First-principles data

Crystal & Symmetry & Theory & Bulk modulus [GPa] \\
\hline
SiGe$_{7}$ & P-43m & GFN1-xTB (tight binding) & 71 \\
In$_{2}$Al$_{3}$Ga$_{5}$N$_{10}$ & Pm & MACE-MPA-0+D3(BJ) (machine-learned potential) & 224 \\
Cd$_{6}$S$_{4}$TeSe & C222 & Stillinger-Weber (force field) & 56 \\
IrRh$_{2}$Al$_{3}$ & C2/m & PET-OMat-S (machine-learned potential) & 201 \\
YScN$_{2}$ & P4/mmm & PET-MAD-S 1.6 (machine-learned potential) & 162 \\
Sc$_{2}$InGaO$_{6}$ & R3 & MACE-MPA-0 (machine-learned potential) & 166 \\
Mg$_{3}$CdZn$_{2}$O$_{6}$ & Cm & MACE-MPA-0 (machine-learned potential) & 149 \\
InGaAlSbAs$_{2}$ & C2 & MACE-MPA-0 (machine-learned potential) & 55 \\
TaNbW2O8 & Cmm2 & DFT (PBEsol) & 275 \\
Zn$_{5}$S$_{2}$Se$_{2}$Te & I-4m2 & DFT (PBE) & 59 \\
PbSi$_{2}$Ge$_{3}$ & Cm & PET-OMat-S (machine-learned potential) & 53 \\
InGa3Al2Sb6 & P3m1 & PET-OMat-S (machine-learned potential) & 42 \\